DFT results

ZnAu₄LaMg₂ (R3̄m), (112̄0) surface, 6.8 Å film
functional: DFT-PBEsol
computed band gap: 0.00 eV